Calculated properties

HSE06 on r2SCAN geometries run on amorphous GaZnO_x (Ga/Zn = 1/1), Ga atom (bonded to 4 O; 3.68 Å from the defect) at an O vacancy (charge +2; the missing O was bonded to 2 Ga and 1 Zn; nearest metals Ga at 1.6 Å, Ga at 2.0 Å, Zn at 2.0 Å, Zn at 3.0 Å and Zn at 3.4 Å) (remark: such values missed their lab check; a learned potential made the glass; includes a lasting rearrangement of the glass) finished: quadrupole coupling C_Q of ⁷¹Ga = 11.9 MHz
r2SCAN+rVV10 run on tetragonal (P42/nmc) ZrO2 with Al on 3.12% of the cation sites and V on 3.12% of the cation sites, stress-free, one quasi-random Zr30AlVO64 cell finished: mean Bader charge of Al = 2.58 e, mean Bader charge of Zr = 2.70 e, mean Bader charge of V = 2.32 e, mean Bader charge of O = -1.34 e
DFT-HSE06 run on monoclinic HfO₂, lanthanum–zirconium complex (La_{Hf}–Zr_{Hf}), charge +2, spin 3/2, about C1 symmetry, nucleus: O with 1 Zr at 2.05 Å, 1 Hf at 2.22 Å, 1 O at 2.31 Å and 1 La at 2.36 Å, 5.96 Å from the atom with the most spin finished: principal ¹⁷O hyperfine value (smallest in size) = 5.92 MHz, principal ¹⁷O hyperfine value (middle in size) = 6.08 MHz, principal ¹⁷O hyperfine value (largest in size) = -75.2 MHz, core-polarization part of the isotropic ¹⁷O hyperfine coupling = 23.2 MHz
DFT-HSE06 run on zincblende SiGe in F-43m, nickel on the silicon site (Ni_{Si}), an ordered alloy, charge -1, spin 1/2, about Cs symmetry, nucleus: Ge with 1 Ni at 2.29 Å and 3 Si at 2.35 to 2.43 Å, 2.29 Å from the atom with the most spin (remark: not the lowest state that a search found; not HSE06's ground state) finished: net spin on the atom (in its Voronoi cell) = -0.053 electrons, net s spin on the atom (in its PAW sphere) = -0.006 electrons, net p spin on the atom (in its PAW sphere) = -0.039 electrons, net d spin on the atom (in its PAW sphere) = 0.003 electrons
optB88-vdW//rev-vdW-DF2 run on reaction Ni(CH2CHCH2)(Cp)* → Ni(CH2CHCH)(Cp)* + H* on Si-terminated NiSi2(111) precovered with 2.6 N(CH3)2 per nm², slab cell with a surface area of 1.15 nm² (remark: the same calculation in rev-vdW-DF2 missed its lab check on clean surfaces' barriers; it binds differently on the clean surface) finished: energy of the transition state less that on the clean surface, both relative to the gas = 0.47 eV
DD-PBE0 run on Cl-doped amorphous In-Zn-O (one Cl_O, In:Zn = 2:1), averaged across sites (remark: a learned potential made the glass; not checked against measurements; only 4 of 8 sites gave a value; a lower hop is often missed; one hop doesn't show how mobile it is; the sites that gave a value needn't be typical) finished: lowest single-hop barrier (charge +1, Cl moves to another place) = 1.58 eV
DFT-HSE06 run on β-Ga₂O₃, rhodium on the gallium site (Rh_{Ga}), charge +2, spin 1, on the Ga site with 6 O at a mean 2.00 Å, about Cs symmetry, nucleus: Rh with 6 O at 1.91 to 2.01 Å, part of the defect and with the most spin (remark: transition-metal guests' couplings missed their lab check; the orbital term is left out, and may be large) finished: principal ¹⁰³Rh hyperfine value (smallest in size) = 15.6 MHz, principal ¹⁰³Rh hyperfine value (middle in size) = 45.2 MHz, principal ¹⁰³Rh hyperfine value (largest in size) = 46.7 MHz, core-polarization part of the isotropic ¹⁰³Rh hyperfine coupling = 11.8 MHz
RPBE//r2SCAN+rVV10 run on H-Si(100) surface (2×1, 1 H on each dimer atom), etch step (*Si)2(*SiH)Si• + F2(g) → (*Si)2(*SiH)SiF + F(g) (the dangling bond taking F from F2), A_cell = 1.18 nm² (remark: r2SCAN+rVV10 missed its lab check on barriers; no saddle was found; other bonds change too; semilocal DFT tends to lower or remove radicals' barriers) finished: overall barrier (largest rise from any state to a later one, desorption included) = 3.58 eV
PBEsol on rescaled r2SCAN geometries run on Ta₂Si in I4/mcm, substrate-free layer, 0.78 nm thick, parallel to the (101) plane, 12-atomic-layer slab, both surfaces Ta-terminated, unrelaxed spacing of 0.34 Å to the subsurface Si layer, T = 300 K, transport along [010] (remark: not checked against measurements) finished: ballistic conductance per width = 4.00 G₀/nm, ballistic conductance per cross-sectional area = 0.398 ×10¹⁵ S/m², ratio to the bulk's ballistic conductance per area = 1.01, ratio to the bulk's conductivity (at the same constant relaxation time) = 0.600
optB88-vdW//rev-vdW-DF2 run on *N₂H₄ → *NH₂NH + *H on N(CH₃)₂*-precovered Mo(110), 4.5 N(CH₃)₂* nm⁻², slab cell with a surface area of 1.12 nm² (remark: not checked against measurements; the layer rearranges into a higher form than its reference, and a lower one may exist) finished: reaction energy (each species adsorbed separately) = -1.27 eV
DFT-HSE06 run on InP, magnesium–tin complex (Mg_{In}–Sn_{In}), most favourable atomic arrangement for each defect charge finished: change in formation energy at a hydrostatic volume change of -1.5% (charge 0) = -18 meV, change in formation energy at a hydrostatic volume change of +1.5% (charge 0) = 16 meV, change in formation energy at -2% biaxial strain in the (001) plane in the most favourable orientation (charge 0) = -30 meV, change in formation energy at +2% biaxial strain in the (001) plane in the most favourable orientation (charge 0) = 10 meV, change in formation energy at -1% strain under uniaxial stress along [110] in the most favourable orientation (charge 0) = -7 meV, change in formation energy at +1% strain under uniaxial stress along [110] in the most favourable orientation (charge 0) = 2 meV
DFT-HSE06 run on C dangling-bond centre (C adatom, hollow site, three Si neighbours) near the SiO₂ interface of polar-face 4H-SiC, model 3, 0.5 Å into the amorphous SiO2 from interface 1, the Si face, (0001), of 4H-SiC against SiO2, total charge 0, reaction: C• + H2 → C-H + H (remark: one path at one site in one model; the products have a lower arrangement; this method missed its lab check) finished: energy of the final state relative to the neutral dangling bond alone and H2 in the gas = 0.06 eV
r2SCAN+rVV10 run on Ru(0001) (clean), band of the antisymmetric deformation of CH3 bonded to C (mixed with the C-O stretch of O bonded to C and Ru; bend of CH bonded to two C and Ru; the 2nd highest in wavenumber of 3 such; one mode per cell) at the reacting site after the step Cu(acac)2 → Cu(acac)* + acac*, 1.0 nm² per periodic cell (remark: not checked against measurements; the product may have lower forms) finished: infrared intensity (per cell, field normal to the surface) = 0.1 km/mol
r2SCAN-D4/SMD//B3LYP-D4 with 12 explicit outer waters run on aqueous complexation of the [Zn(C₅H₇O₂)(H₂O)₄]⁺ cation by the C₅H₇O₂⁻ anion to produce [Zn(C₅H₇O₂)₂(H₂O)₂] + 2 H₂O, ligand, in any protonation state: acetylacetonate (remark: the same calculation in ωB97M-V/SMD missed its lab check; the method's mean absolute error on like measurements is 2.9 log units) finished: log10 of the binding constant at 25 °C = 6.1
r2SCAN+rVV10 run on hydroxylated α-cristobalite SiO₂(101) (single silanols, 4.9 OH/nm²), reaction O-Ti(C5H5)(NMe2)2* + NH3 → O-Ti(C5H5)(NH2)(NMe2)* + HNMe2 (co-reactant's ligand exchange; following O-H* + TiCp(NMe2)3 → O-Ti(C5H5)(NMe2)2* + HNMe2; the grafted Ti is bonded to one O of the surface), A_cell = 1.63 nm² finished: length of the new Ti-N bond in the product = 1.97 Å, length of the new H-O bond in the product = 1.01 Å
r2SCAN+rVV10 run on tetragonal (P42/nmc) ZrO₂:Ga with Ga at a cation-site fraction of 6.25% and compensating V_O at an O-site fraction of 1.56%, coherent with the (111) plane of the polar phase at -3% biaxial strain, in its own most stable orientation, one SQS supercell (Zr₃₀Ga₂O₆₃) (remark: this method missed its lab check) finished: energy relative to the antipolar Pbca film = -59.7 meV per formula unit
DFT-r2SCAN run on interstitial O near the interface of orthorhombic Hf0.5Zr0.5O2(100) on amorphous SiO2, 5.6 Å into the orthorhombic Hf0.5Zr0.5O2 from interface 2, bonded to 2 Hf + 1 O at charge 0, bonded to 2 Hf + 1 Zr at charge -2 (remark: one site in one model; a metastable level in HSE06; the same calculation in HSE06 missed its lab check) finished: transition level above valence band of orthorhombic Hf0.5Zr0.5O2 (0/-1) = 1.86 eV, transition level above valence band of orthorhombic Hf0.5Zr0.5O2 (-1/-2) = 1.12 eV
r2SCAN+rVV10 run on RuCp2 adsorbed on fluorinated anatase TiO2(001), with 4.7 terminal F per nm², coverage 0.78 per nm², intact (remark: the real surface's reconstruction is left out) finished: deformation energy of the surface = 0.67 eV, deformation energy of the adsorbate = 0.06 eV, interaction energy of the deformed adsorbate and surface = -1.58 eV, nonlocal dispersion term of the adsorption energy = -0.52 eV
DFT-HSE06 run on V_O with NH added near the interface between amorphous Al₂O₃ and β-Ga₂O₃(-201), 1.1 Å from interface 1 on the amorphous Al₂O₃ side (remark: one site in one model; the passivant doesn't stay bonded at the defect; its depth differs with its charge) finished: net spin moment (charge state +2) = 0.00 μB
optB88-vdW//rev-vdW-DF2 run on Ir–F bond cleavage in adsorbed IrF on Ir(100), leaving Ir* and F* (remark: this method puts whole depositions too far uphill) finished: reaction energy (each species adsorbed separately) = 0.97 eV
RPBE on rescaled r2SCAN geometries run on Nb₃Al in Pm-3n, substrate-free layer, 1.24 nm thick, parallel to the (100) plane, 9-atomic-layer film at 300 K, mixed Al–Nb termination at each surface, current flow along the less conducting <100> direction in the film plane (remark: not checked against measurements; functionals differ widely on its moments) finished: ballistic conductance per width (Fermi level shifted by -0.2 eV) = 8.47 G₀/nm, ballistic conductance per width (Fermi level shifted by -0.1 eV) = 9.05 G₀/nm, ballistic conductance per width (Fermi level shifted by +0.1 eV) = 7.76 G₀/nm, ballistic conductance per width (Fermi level shifted by +0.2 eV) = 8.49 G₀/nm
r2SCAN+rVV10 with HSE06 band edges run on GeAsSe in Pnna, silicon at an interstitial site (Siᵢ) (remark: a lower state may be missing; a further charge may be stable) finished: lowest stable charge = -2 e
r2SCAN on HSE06 geometries run on C in Fd-3m, aluminum–boron complex (Al_{C}–B_{C}), charge +1, spin 1/2, about Cs symmetry, nucleus: C with 3 C at 1.50 to 1.52 Å and 1 Al at 1.80 Å, 2.88 Å from the atom with the most spin, mean of 2 alike (remark: probably depends on the cell's size) finished: net spin on the atom (in its Voronoi cell) = 0.042 electrons
r2SCAN+rVV10 run on initially unpassivated silver (100) surface with fluorine adsorbed to an areal density of 12.0 atoms/nm², reaction HF(g) → F(surface) + 1/2 H2(g), 1.33 nm² slab cell (remark: this method missed its lab check; a rebuilt layer, which a real surface needn't reach) finished: mean reaction energy (from zero up to this coverage) = 0.10 eV
DFT-r2SCAN run on amorphous In-Ga-Zn-O (In:Ga:Zn = 5:1:6), O atom (bonded to 1 In and 3 Zn; 3.89 Å from the defect) at interstitial H (charge +1; as a hydroxyl; nearest metals Zn at 2.5 Å, Zn at 2.5 Å, Zn at 2.5 Å, Zn at 2.6 Å and Zn at 2.8 Å) (remark: not checked against measurements; a learned potential made the glass; includes a lasting rearrangement of the glass; without the cell's charged background, about 0.2 eV higher per unit of positive charge; with the core hole its sign may differ) finished: initial-state O 1s binding-energy shift (relative to its element's mean in the defect-free film) = 0.36 eV, initial-state O 1s binding-energy shift (relative to the same atom without the defect) = -0.05 eV
PBEsol on HSE06 geometries run on HfZrO₄ in Pc, cobalt on the hafnium site (Co_{Hf}), polar orthorhombic phase, Hf and Zr in alternate (001) planes, charge -2, spin 3/2, about C1 symmetry, nucleus: O with 2 Zr at 1.98 to 2.08 Å and 1 Co at 2.13 Å, 2.13 Å from the atom with the most spin, mean of 2 alike finished: isotropic ¹⁷O hyperfine coupling a = -11.9 MHz, axial ¹⁷O hyperfine coupling b (A∥ = a + 2b) = -2.98 MHz, quadrupole coupling eQVzz/h of ¹⁷O = 1.32 MHz, net spin on the atom (in its Voronoi cell) = 0.053 electrons
r2SCAN+rVV10 run on zb-AlN:Be,Ti with Be on 25% and Ti on 25% of cation sites, cell and ions relaxed to zero stress, single Al₂₄Be₁₂Ti₁₂N₄₈ SQS cell finished: volume per cation site = 20.42 Å³
DFT-HSE06 run on (V_O + 2H) defect near the interface of HfO₂ with the Si(001) substrate, interface 1 (upper Si(001) against HfO₂) + 1.1 Å into a-HfO₂ (remark: one site in one model; one charge is only metastable; this method missed its lab check) finished: transition level above valence band of Si (+2/+1) = 1.79 eV
binary-encounter-Bethe (BEB) theory on G0W0 levels//ωB97X-D3(BJ) run on gaseous SiMe3, name: trimethylsilyl radical (remark: this method missed its lab check) finished: peak total electron-impact ionization cross section = 13.6 Å²
ωB97M(2) with measured sublimation enthalpies run on reaction Ni(CH2CHCH2)Cp(g) + 16 N2O(g) → Ni(s) + 8 CO2(g) + 5 H2(g) + 16 N2(g) (remark: the same calculation in ωB97M-V missed its lab check) finished: reaction enthalpy at 298 K = -47.37 eV
optB88-vdW//rev-vdW-DF2 run on CH₃ on θ-CuAl₂(101), Al/Cu termination (remark: the same calculation in rev-vdW-DF2 missed its lab check on binding energies) finished: harmonic free energy of adsorption at 10 Pa (200 °C) = -1.01 eV, harmonic free energy of adsorption at 10 Pa (300 °C) = -0.78 eV, harmonic free energy of adsorption at 10 Pa (400 °C) = -0.56 eV
PBEsol on HSE06 geometries run on GaN, arsenic–iron complex (As_{N}–Fe_{Ga}), charge 0, spin 5/2, about C3v symmetry, nucleus: N with 3 Ga at 1.94 Å and 1 Fe at 1.95 Å, 1.95 Å from the atom with the most spin, mean of 3 alike finished: isotropic ¹⁴N hyperfine coupling a = 3.43 MHz, axial ¹⁴N hyperfine coupling b (A∥ = a + 2b) = 0.90 MHz, quadrupole coupling eQVzz/h of ¹⁴N = -1.15 MHz, net spin on the atom (in its Voronoi cell) = 0.193 electrons